First-principles data

[DFT (r2SCAN)] tetragonal ZrTaSi2PS in P4/nmm, #129: net spin moment = 0.00 Bohr magnetons per atom
[r2SCAN+rVV10] hexagonal baria(0001) slab in P63/mmc, #194: surface formation energy = 0.43 J/m2
[DFT (r2SCAN)] RbScO2 in P63/mmc: net spin moment = 0.00 Bohr magnetons per atom
[DFT (r2SCAN)] C49 titanium disilicide(150) slab in Cmcm, #63: E_vac − E_F = 4.47 eV; vs experiment: TiSi2 (Fddd): work function = 3.95 eV
[DFT (r2SCAN)] cubic Dy3Ni6Si2 in Im-3m, #229: shear modulus of elasticity = 75 GPa, elastic modulus = 190 GPa
[DFT (r2SCAN)] cubic Cu6Zn7Al4Se16 in I-43m, #217: bulk modulus = 69 GPa
[DFT (r2SCAN)] monoclinic AgAuO2(11-1) slab in P21/c, #14: surface formation energy = 1.02 J/m2
[r2SCAN+rVV10] orthorhombic Y3NTe3 in Pnma, #62: calculated VBM–CBM gap = 0.93 eV